Simulation summary

Al₁₁Y₃ (Immm, No. 71) was studied in DFT-r2SCAN, where its formation energy equals -0.37 eV per atom.
In₄PtPdSr₂ (Amm2, No. 38) was studied in DFT-r2SCAN, where its formation energy equals -0.75 eV per atom.
C15H18ClNO2 (P-1) was studied in r2SCAN+rVV10, where its formation energy equals -0.21 eV per atom.
USr₃Rb₄O₈ (R3̄m, No. 166) was studied in DFT-r2SCAN, where its formation energy equals -2.58 eV per atom.
CuErS₂ (Pnma, No. 62) was studied in DFT-r2SCAN, where its formation energy equals -1.61 eV per atom.
Within r2SCAN+rVV10, Na3LaNp2Te6 (C2/m) is found to have a formation energy of -1.44 eV per atom.
Ce₃Si₂S₈Cl (C2/c, No. 15) was studied in DFT-r2SCAN, where its formation energy equals -1.78 eV per atom.
Zn₅VZr₆ (Cmmm, No. 65) was studied in DFT-r2SCAN, where its formation energy equals -0.26 eV per atom.